Relaxed structures from a DFT study of interstitial Cu at the threading mixed (a+c) dislocation in ZnO (P63mc)

They can include metastable forms and reference structures, such as a clean host or a free molecule. Learned potentials proposed many of the starting structures, and made any amorphous part.

The defect in the dipole's cell (CuO336Zn336, charge -3), relaxed in r2SCAN:
673
Lattice="19.4025 -19.5811 2.2742 19.1206 19.5811 -3.3933 0 0 10.4225" pbc="T T T"
O 17.135 12.099 -1.959
O 23.576 12.125 -1.954
O 21.914 9.304 -1.937
O 20.374 12.104 -1.883
O 22.182 14.923 -1.765
O 15.735 14.957 -1.758
Zn 28.374 7.488 -1.745
Zn 13.831 10.274 -1.662
O 18.97 14.911 -1.735
Zn 26.746 10.249 -1.585
O 17.702 17.73 -1.502
O 20.911 17.72 -1.538
Zn 26.897 4.742 -1.36
Zn 25.167 7.486 -1.409
Zn 17.036 10.203 -1.395
Zn 23.53 10.26 -1.358
Zn 15.487 13.04 -1.37
Zn 25.203 13.058 -1.369
Zn 18.698 7.415 -1.301
Zn 21.958 7.457 -1.268
Zn 20.292 10.226 -1.296
Zn 23.739 4.684 -1.153
Zn 18.738 13.012 -1.238
Zn 21.983 13.039 -1.236
Zn 20.515 4.666 -1.114
Zn 20.579 15.831 -1.053
Zn 28.899 2.086 -1.041
Zn 17.352 15.831 -1.04
Zn 35.803 0.987 -0.883
Zn 32.543 1.313 -0.912
Zn 22.549 1.903 -0.867
Zn 25.747 1.916 -0.945
Zn 30.706 -0.578 -0.794
Zn 19.318 18.631 -0.814
Zn 27.705 -0.855 -0.64
O 32.913 4.782 -0.636
O 8.467 1.95 -0.509
O 11.659 1.9 -0.543
Zn 34.604 3.779 -0.392
O 7.228 4.707 -0.286
Zn 13.019 0.575 -0.234
Zn 29.967 -3.622 -0.141
O 10.557 4.633 -0.135
O 9.028 7.465 -0.106
O 31.818 -4.438 0.025
Zn 6.872 0.939 0.032
Zn 10.045 0.886 0.001
O 29.882 4.781 0.041
O 10.69 10.283 0.006
Zn 17.019 -3.743 0.134
Zn 3.68 0.925 0.07
O 12.313 7.389 0.153
O 28.276 7.541 0.219
Zn 5.6 3.74 0.261
Zn 8.847 3.724 0.307
O 13.961 4.417 0.336
O 13.881 10.3 0.334
Zn 31.653 -6.387 0.428
Zn 7.366 6.543 0.427
O 26.674 10.298 0.382
Zn 12.135 3.586 0.502
Zn 31.583 3.992 0.454
O 15.48 7.371 0.483
O 26.86 4.724 0.605
Zn 10.603 6.478 0.589
Zn 29.949 6.636 0.644
O 25.127 7.496 0.558
O 17.068 10.245 0.593
O 23.495 10.289 0.614
O 15.518 13.12 0.62
O 25.137 13.116 0.604
Zn 15.576 -6.569 0.693
O 12.36 -4.723 0.658
O 18.724 7.417 0.683
O 21.954 7.457 0.707
O 20.292 10.251 0.682
O 18.739 13.059 0.744
O 21.95 13.085 0.74
O 10.756 -7.491 0.826
O 17.248 4.56 0.764
O 23.739 4.662 0.82
Zn 12.232 9.286 0.776
Zn 28.347 9.389 0.842
O 33.888 -1.692 0.852
O 28.965 1.988 0.933
O 20.53 4.635 0.869
Zn 13.831 6.335 0.926
O 17.289 15.887 0.938
O 20.525 15.887 0.925
Zn 14.011 -9.353 0.963
Zn 14.055 -3.88 1.049
Zn 33.455 -3.64 0.959
O 25.769 1.877 1.035
Zn 13.803 12.194 0.969
O 35.788 1.017 1.096
O 32.581 1.359 1.06
O 19.364 1.842 1.137
O 22.567 1.86 1.114
Zn 26.783 6.609 1.1
Zn 15.407 9.27 1.081
O 7.607 -7.472 1.216
Zn 12.436 -6.582 1.242
O 9.312 -4.695 1.234
O 30.639 -0.556 1.161
O 16.156 1.723 1.159
Zn 28.499 3.859 1.17
Zn 25.134 9.358 1.155
O 19.257 18.691 1.162
O 27.659 -0.892 1.324
Zn 15.578 3.631 1.339
Zn 17.077 6.477 1.253
Zn 23.583 6.548 1.329
Zn 18.662 9.304 1.274
Zn 21.917 9.331 1.298
Zn 17.08 12.111 1.272
Zn 20.351 12.106 1.349
Zn 23.581 12.133 1.286
Zn 10.831 -9.342 1.428
O 21.313 -0.95 1.449
O 24.51 -0.939 1.39
Zn 20.347 6.531 1.378
Zn 15.552 14.969 1.366
O 6.228 -4.641 1.506
O 11.322 -1.951 1.518
O 14.905 -1.394 1.528
O 18.102 -1.013 1.529
Zn 35.558 -0.906 1.539
Zn 18.893 3.734 1.537
Zn 25.364 3.757 1.458
Zn 18.905 14.887 1.479
Zn 22.149 14.908 1.467
Zn 22.154 3.745 1.559
O 34.532 3.885 1.562
Zn 9.267 -6.577 1.731
O 23.304 -3.742 1.711
O 26.527 -3.735 1.661
O 8.177 -1.826 1.677
Zn 32.494 -0.633 1.664
O 12.967 0.591 1.721
Zn 27.432 1.023 1.721
Zn 17.654 17.675 1.724
Zn 20.871 17.685 1.686
Zn 10.963 -3.841 1.782
O 20.107 -3.753 1.825
O 4.989 -1.833 1.79
Zn 24.193 0.963 1.806
Zn 30.691 1.494 1.777
O 25.136 -6.543 1.936
O 29.837 -3.649 1.888
Zn 17.812 0.913 1.899
Zn 20.98 0.954 1.859
Zn 34.235 1.966 1.861
O 23.37 -14.876 1.976
O 21.893 -6.547 1.997
O 28.408 -6.537 2.006
Zn 29.342 -1.714 1.987
O 6.893 0.986 2.01
O 10.056 0.957 1.972
O 20.161 -14.87 2.071
O 21.906 -12.107 2.121
O 25.148 -12.098 2.073
O 23.565 -9.325 2.074
O 26.824 -9.315 2.094
O 16.953 -3.88 2.094
Zn 7.848 -3.713 2.117
Zn 22.932 -1.846 2.143
Zn 26.129 -1.838 2.093
Zn 14.853 0.628 2.083
O 3.693 0.964 2.05
O 20.338 -9.34 2.206
O 18.686 -6.592 2.215
Zn 19.744 -1.853 2.236
O 5.616 3.78 2.244
O 16.991 -14.817 2.29
O 18.695 -12.086 2.312
Zn 4.667 -3.718 2.276
Zn 13.037 -1.439 2.329
O 31.386 3.693 2.297
O 8.886 3.785 2.297
Zn 19.883 -18.674 2.409
O 31.68 -6.422 2.413
Zn 24.934 -4.633 2.404
Zn 28.164 -4.608 2.367
Zn 16.575 -1.969 2.352
Zn 9.833 -0.963 2.354
O 7.377 6.567 2.408
O 17.113 -9.327 2.498
Zn 21.737 -4.645 2.48
Zn 3.398 -0.929 2.529
Zn 6.608 -0.914 2.458
O 12.216 3.682 2.506
Zn 21.785 -15.865 2.582
Zn 23.531 -7.438 2.636
Zn 33.062 4.647 2.626
O 10.645 6.506 2.577
O 29.863 6.54 2.609
Zn 18.608 -15.862 2.723
Zn 23.541 -13.048 2.686
O 15.488 -12.071 2.656
Zn 25.197 -10.232 2.709
Zn 26.767 -7.415 2.653
O 15.487 -6.542 2.656
Zn 18.616 -4.692 2.688
Zn 11.741 1.753 2.676
Zn 5.302 1.888 2.733
Zn 8.507 1.882 2.725
Zn 20.334 -13.056 2.802
Zn 21.983 -10.255 2.769
Zn 28.432 -10.234 2.798
Zn 20.347 -7.465 2.781
Zn 2.099 1.861 2.783
O 12.284 9.282 2.774
O 28.273 9.327 2.807
O 13.921 -9.302 2.927
Zn 30.008 -7.385 2.853
Zn 31.506 -4.465 2.882
O 13.848 -3.651 2.911
Zn 7.245 4.673 2.943
O 13.889 6.333 2.929
Zn 18.783 -10.245 2.978
O 33.357 -3.62 2.994
O 13.86 12.214 2.975
Zn 17.159 -13.026 3.064
O 12.317 -12.042 3.136
Zn 17.164 -7.462 3.095
O 28.369 3.723 3.137
Zn 10.545 4.587 3.078
O 26.709 6.536 3.067
Zn 9.001 7.45 3.12
O 15.451 9.259 3.075
O 25.093 9.323 3.123
O 12.338 -6.497 3.209
Zn 15.499 -4.653 3.199
O 17.115 6.443 3.241
Zn 10.622 10.268 3.244
Zn 15.598 -10.237 3.338
O 15.646 3.553 3.345
Zn 30.06 4.71 3.295
O 23.544 6.501 3.302
O 18.681 9.29 3.257
O 21.908 9.309 3.273
O 17.104 12.128 3.262
O 20.364 12.109 3.329
O 23.572 12.128 3.258
O 10.74 -9.274 3.394
O 25.286 3.689 3.43
O 20.345 6.493 3.357
Zn 12.25 7.379 3.363
O 22.181 14.925 3.441
O 15.698 15.046 3.386
Zn 13.998 -12.983 3.508
O 35.46 -0.875 3.503
O 18.903 3.671 3.526
O 22.12 3.682 3.54
Zn 13.846 4.413 3.519
Zn 28.374 7.491 3.466
Zn 13.817 10.298 3.544
O 18.972 14.913 3.46
Zn 14.01 -7.459 3.572
O 32.421 -0.639 3.624
Zn 26.745 10.251 3.626
O 9.173 -6.502 3.698
O 10.812 -3.704 3.743
O 27.322 0.969 3.705
O 30.613 1.336 3.744
Zn 15.414 7.364 3.694
O 20.917 17.724 3.665
O 17.724 17.75 3.704
Zn 12.417 -10.207 3.796
O 20.928 0.881 3.839
O 24.115 0.891 3.788
O 34.222 2.075 3.833
Zn 26.891 4.75 3.85
Zn 25.164 7.49 3.802
Zn 17.023 10.224 3.81
Zn 15.455 13.116 3.804
Zn 25.2 13.06 3.841
Zn 12.529 -4.663 3.911
O 17.768 0.841 3.876
Zn 18.692 7.426 3.907
Zn 21.953 7.463 3.942
Zn 20.286 10.23 3.912
Zn 23.526 10.262 3.851
Zn 33.802 -1.918 4.023
O 29.174 -1.728 3.961
O 14.77 0.577 4.043
Zn 17.205 4.611 3.974
Zn 18.728 13.02 3.972
Zn 21.976 13.042 3.972
Zn 10.855 -7.441 4.073
O 7.748 -3.632 4.087
O 22.853 -1.913 4.121
O 26.034 -1.905 4.075
Zn 20.507 4.674 4.096
Zn 23.728 4.695 4.058
Zn 17.365 15.846 4.135
Zn 20.577 15.835 4.149
O 19.677 -1.93 4.213
Zn 28.885 2.092 4.157
O 27.904 -4.721 4.337
O 4.597 -3.655 4.25
O 16.568 -2.101 4.327
O 12.942 -1.303 4.289
O 9.733 -0.871 4.338
Zn 35.748 0.9 4.301
Zn 32.539 1.251 4.298
Zn 22.53 1.913 4.345
Zn 25.715 1.946 4.264
O 19.884 -18.63 4.39
O 24.796 -4.7 4.378
O 6.526 -0.84 4.436
Zn 30.619 -0.556 4.447
Zn 16.14 1.864 4.371
Zn 19.337 1.914 4.363
Zn 19.336 18.639 4.404
Zn 7.648 -7.455 4.463
Zn 9.344 -4.718 4.483
O 21.629 -4.705 4.45
O 3.331 -0.868 4.506
O 21.783 -15.828 4.56
O 23.473 -7.469 4.61
O 26.734 -7.455 4.635
Zn 24.451 -0.873 4.622
Zn 27.567 -0.775 4.581
O 32.917 4.764 4.577
O 18.581 -15.823 4.696
O 23.532 -13.024 4.663
O 21.941 -10.254 4.742
O 25.182 -10.234 4.688
O 20.264 -7.494 4.748
O 18.495 -4.765 4.652
Zn 6.218 -4.656 4.747
Zn 29.352 -3.505 4.734
Zn 21.277 -0.878 4.681
O 5.25 1.943 4.71
O 8.461 1.95 4.702
O 11.653 1.901 4.669
O 20.301 -13.034 4.775
O 28.441 -10.252 4.785
O 29.992 -7.464 4.845
O 30.981 -4.683 4.752
Zn 11.244 -2.069 4.762
Zn 14.872 -1.304 4.756
Zn 18.078 -0.901 4.754
O 2.04 1.914 4.759
Zn 34.599 3.739 4.817
O 18.717 -10.25 4.945
Zn 23.231 -3.675 4.949
Zn 26.37 -3.666 4.946
Zn 8.139 -1.872 4.909
O 7.225 4.707 4.927
O 17.1 -12.999 5.027
Zn 4.954 -1.866 5.021
Zn 13.013 0.576 4.978
O 17.054 -7.51 5.061
Zn 20.085 -3.672 5.062
O 10.555 4.635 5.077
O 9.028 7.472 5.111
Zn 18.314 -17.721 5.163
Zn 23.406 -14.911 5.213
Zn 21.89 -6.494 5.232
Zn 25.101 -6.492 5.159
Zn 28.341 -6.439 5.243
O 15.321 -4.764 5.154
Zn 6.864 0.938 5.243
Zn 10.039 0.886 5.212
O 10.687 10.304 5.238
Zn 20.215 -14.921 5.315
Zn 25.155 -12.103 5.307
O 15.506 -10.271 5.302
Zn 23.57 -9.302 5.311
Zn 26.804 -9.297 5.324
Zn 17.006 -3.74 5.347
Zn 3.667 0.923 5.281
O 29.897 4.775 5.256
Zn 21.94 -12.116 5.362
Zn 20.372 -9.319 5.45
O 12.313 7.394 5.365
O 28.282 7.536 5.431
Zn 17.082 -14.888 5.54
O 13.895 -13.042 5.47
O 13.893 -7.518 5.535
Zn 18.718 -6.537 5.461
Zn 5.596 3.739 5.473
Zn 8.845 3.724 5.519
O 13.959 4.416 5.548
O 13.893 10.298 5.538
Zn 18.762 -12.107 5.558
Zn 31.535 -6.429 5.59
Zn 7.366 6.544 5.64
O 26.678 10.295 5.593
Zn 17.179 -9.338 5.743
Zn 12.132 3.586 5.714
Zn 31.589 3.959 5.663
O 15.48 7.366 5.692
O 12.323 -10.264 5.759
O 26.859 4.724 5.816
Zn 10.603 6.48 5.801
O 25.129 7.493 5.769
O 17.077 10.225 5.798
O 23.499 10.284 5.824
O 15.571 13.122 5.803
O 25.145 13.113 5.814
Zn 15.58 -12.128 5.904
Zn 15.571 -6.564 5.902
O 12.361 -4.716 5.871
Zn 29.956 6.631 5.855
O 18.725 7.408 5.893
O 21.955 7.452 5.918
O 20.298 10.24 5.891
O 21.963 13.079 5.95
O 10.756 -7.488 6.037
O 33.955 -1.643 6.01
O 17.246 4.556 5.974
O 23.736 4.662 6.031
Zn 12.238 9.294 5.983
O 18.764 13.05 5.957
O 28.963 1.991 6.134
O 20.528 4.631 6.08
Zn 13.829 6.335 6.137
Zn 28.351 9.385 6.053
O 17.464 15.9 6.117
O 20.594 15.891 6.129
Zn 14.01 -9.351 6.174
O 25.754 1.889 6.246
Zn 13.842 12.189 6.166
Zn 14.053 -3.863 6.265
O 35.795 1.062 6.279
O 32.579 1.371 6.262
O 19.36 1.84 6.348
O 22.56 1.859 6.326
Zn 26.787 6.609 6.311
Zn 15.412 9.262 6.292
Zn 12.427 -12.107 6.383
O 7.605 -7.47 6.427
O 9.311 -4.693 6.444
O 30.623 -0.536 6.399
O 16.154 1.721 6.37
Zn 28.503 3.863 6.375
Zn 25.139 9.355 6.366
O 19.313 18.705 6.379
Zn 12.436 -6.577 6.451
Zn 31.321 -3.801 6.483
O 27.599 -0.833 6.544
Zn 17.077 6.473 6.463
Zn 23.584 6.548 6.542
Zn 18.671 9.291 6.486
Zn 21.924 9.324 6.51
Zn 17.111 12.08 6.471
Zn 23.592 12.125 6.497
Zn 10.831 -9.339 6.638
Zn 33.677 -3.517 6.598
O 24.484 -0.937 6.599
Zn 15.576 3.63 6.552
Zn 20.348 6.527 6.589
Zn 20.371 12.09 6.56
O 6.226 -4.64 6.715
O 29.45 -3.453 6.725
O 11.32 -1.948 6.729
O 14.896 -1.405 6.736
O 18.093 -1.016 6.741
O 21.301 -0.952 6.662
Zn 35.596 -0.852 6.733
Zn 18.891 3.732 6.749
Zn 25.361 3.767 6.677
Zn 15.873 14.876 6.684
Zn 19.016 14.866 6.703
Zn 22.193 14.896 6.681
Zn 32.503 -0.647 6.83
Zn 22.152 3.744 6.773
O 34.532 3.888 6.772
Zn 9.265 -6.575 6.942
O 23.277 -3.743 6.929
O 26.478 -3.733 6.924
O 8.176 -1.824 6.887
O 12.965 0.592 6.933
Zn 17.717 17.68 6.933
Zn 20.909 17.683 6.903
Zn 10.961 -3.839 6.992
O 20.093 -3.755 7.038
O 4.99 -1.832 6.999
Zn 24.186 0.966 7.022
Zn 27.419 1.073 6.958
Zn 30.695 1.508 6.994
O 18.241 -17.668 7.134
O 25.121 -6.545 7.144
Zn 17.81 0.911 7.113
Zn 20.975 0.954 7.075
Zn 34.233 1.966 7.079
O 23.362 -14.881 7.189
O 21.886 -6.551 7.209
O 28.406 -6.47 7.245
O 6.893 0.989 7.221
O 10.055 0.96 7.183
O 20.143 -14.888 7.285
O 21.899 -12.117 7.334
O 25.147 -12.099 7.287
O 23.561 -9.333 7.287
O 26.827 -9.309 7.31
O 16.946 -3.883 7.306
Zn 7.846 -3.711 7.327
Zn 26.102 -1.827 7.314
Zn 29.268 -1.602 7.274
Zn 14.851 0.625 7.293
O 3.695 0.968 7.26
O 20.334 -9.348 7.419
O 18.682 -6.596 7.427
Zn 22.917 -1.845 7.366
O 16.979 -14.836 7.502
O 18.689 -12.097 7.524
Zn 4.665 -3.717 7.483
Zn 19.734 -1.854 7.451
Zn 13.031 -1.434 7.544
O 31.388 3.686 7.515
O 5.62 3.787 7.455
O 8.885 3.789 7.508
Zn 19.86 -18.688 7.62
O 31.702 -6.403 7.62
Zn 24.895 -4.644 7.629
Zn 16.568 -1.972 7.566
Zn 9.831 -0.961 7.566
O 7.387 6.584 7.621
O 17.112 -9.335 7.71
Zn 21.716 -4.652 7.697
Zn 28.169 -4.546 7.688
Zn 3.401 -0.926 7.738
Zn 6.608 -0.911 7.668
O 12.214 3.685 7.717
Zn 21.776 -15.873 7.792
Zn 23.523 -7.446 7.845
Zn 26.769 -7.403 7.836
Zn 33.061 4.65 7.834
O 10.644 6.513 7.788
O 29.863 6.536 7.821
Zn 18.589 -15.897 7.927
Zn 23.539 -13.052 7.898
O 15.487 -12.08 7.869
Zn 25.198 -10.231 7.92
O 15.486 -6.548 7.867
Zn 18.606 -4.697 7.902
Zn 11.739 1.756 7.888
Zn 5.303 1.893 7.943
Zn 8.506 1.887 7.936
Zn 20.327 -13.072 8.012
Zn 21.979 -10.264 7.981
Zn 28.433 -10.228 8.018
Zn 20.34 -7.474 7.991
Zn 2.104 1.868 7.994
O 12.292 9.285 7.98
O 28.274 9.323 8.018
O 13.923 -9.307 8.139
Zn 30.028 -7.343 8.053
O 13.849 -3.655 8.131
O 13.889 6.332 8.14
Zn 18.779 -10.256 8.189
Zn 7.249 4.685 8.153
O 13.921 12.169 8.172
Zn 17.154 -13.045 8.275
O 12.323 -12.047 8.347
Zn 17.161 -7.47 8.305
O 28.368 3.706 8.345
Zn 10.544 4.594 8.289
O 26.711 6.528 8.279
Zn 9.011 7.478 8.328
O 15.466 9.243 8.287
O 25.096 9.319 8.335
O 12.339 -6.501 8.419
Zn 15.495 -4.661 8.412
Zn 10.659 10.323 8.437
Zn 15.596 -10.247 8.549
Cu 32.281 -4.644 8.483
Zn 30.055 4.705 8.502
O 17.121 6.435 8.453
O 23.549 6.492 8.515
O 18.694 9.278 8.469
O 10.744 -9.278 8.605
O 33.88 -3.443 8.562
O 15.647 3.55 8.558
O 25.297 3.669 8.65
O 20.351 6.486 8.569
Zn 12.25 7.383 8.573
Zn 13.998 -12.999 8.717
O 35.609 -0.759 8.702
O 18.909 3.666 8.738
Zn 13.846 4.412 8.731
Zn 14.01 -7.464 8.784
O 32.501 -0.558 8.793
O 22.128 3.673 8.754
O 9.178 -6.504 8.909
O 27.365 0.922 8.943
Zn 15.419 7.351 8.908
Zn 12.419 -10.213 9.007
O 10.816 -3.704 8.953
O 24.138 0.877 9.003
O 30.621 1.331 8.961
Zn 12.527 -4.668 9.12
O 17.777 0.837 9.089
O 20.943 0.875 9.054
O 34.241 2.11 9.055
Zn 17.209 4.604 9.186
Zn 10.857 -7.446 9.285
O 7.759 -3.632 9.297
O 22.898 -1.915 9.343
O 26.113 -1.905 9.292
O 29.342 -1.886 9.262
Zn 33.969 -1.674 9.302
O 14.777 0.572 9.251
O 19.698 -1.931 9.428
O 4.624 -3.655 9.458
O 16.578 -2.102 9.54
O 12.948 -1.304 9.503
O 9.741 -0.871 9.55
O 19.89 -18.621 9.6
O 24.924 -4.675 9.608
O 6.539 -0.838 9.646
Zn 16.146 1.859 9.582
Zn 19.348 1.908 9.575
Zn 7.654 -7.459 9.674
Zn 9.351 -4.721 9.695
O 21.68 -4.693 9.669
O 28.301 -4.597 9.685
O 3.357 -0.863 9.715
O 21.789 -15.821 9.77
O 23.501 -7.451 9.821
O 26.781 -7.413 9.826
Zn 24.512 -0.889 9.835
O 18.587 -15.808 9.899
O 23.54 -13.014 9.874
O 25.2 -10.213 9.9
O 18.517 -4.76 9.866
Zn 21.307 -0.887 9.891
O 5.26 1.945 9.92
O 20.307 -13.026 9.984
O 21.952 -10.244 9.953
O 28.466 -10.211 10.005
O 20.278 -7.487 9.959
Zn 6.236 -4.662 9.959
Zn 11.25 -2.07 9.974
Zn 14.879 -1.307 9.972
Zn 18.092 -0.906 9.965
O 2.061 1.924 9.969
O 30.105 -7.372 10.057
Zn 26.567 -3.672 10.105
Zn 8.148 -1.873 10.12
O 17.103 -12.996 10.238
O 18.723 -10.246 10.156
Zn 23.309 -3.684 10.155
Zn 4.973 -1.868 10.233
O 17.062 -7.508 10.272
Zn 20.116 -3.675 10.272
Zn 18.319 -17.706 10.365
Zn 23.411 -14.903 10.423
Zn 21.905 -6.49 10.445
Zn 25.13 -6.484 10.379
Zn 28.395 -6.446 10.443
O 15.334 -4.768 10.367
Zn 20.219 -14.914 10.523
Zn 25.162 -12.087 10.517
O 15.509 -10.269 10.513
Zn 23.579 -9.291 10.521
Zn 26.817 -9.266 10.534
Zn 21.945 -12.108 10.572
Zn 17.082 -14.887 10.747
O 13.895 -13.041 10.68
Zn 20.378 -9.314 10.661
O 13.896 -7.518 10.746
Zn 18.726 -6.536 10.672
Zn 18.765 -12.105 10.768
O 12.324 -10.266 10.97
Zn 17.182 -9.338 10.954
Zn 15.581 -12.127 11.113
Zn 12.426 -12.109 11.595
O 18.288 -17.623 12.34
